Calculated properties

* Ti(NH2)F2* dissociation to Ti(NH)F2* + H* on the TiN(100) surface exposing both N and Ti: optB88-vdW//rev-vdW-DF2 (remark: the same calculation in rev-vdW-DF2 missed its lab check) forward barrier E_a,fwd, referenced to the adsorbed reactant 0.97 eV
* the reaction CH3N(CH)CH3* → CH3N(CH)CH2* + H* on Cu(111): r2SCAN+rVV10//rev-vdW-DF2 (remark: the same calculation in rev-vdW-DF2 missed its lab check) forward barrier E_a,fwd, referenced to the adsorbed reactant 0.97 eV
* amidinate ligand loss (Al(Me-amd)I* → AlI* + Me-amd*) on the Al/Rh termination of RhAl(110), Me-amd: N,N'-dimethylacetamidinate: RPBE//rev-vdW-DF2 (remark: a pose with a barely broken bond is lower; DFT didn't follow the whole path) forward barrier E_a,fwd, referenced to the adsorbed reactant 1.09 eV
* the reaction CH3C(CH3)OH* → CH3C(CH3)O* + H* on Ru(0001): RPBE//rev-vdW-DF2 forward barrier E_a,fwd, referenced to the adsorbed reactant 0.79 eV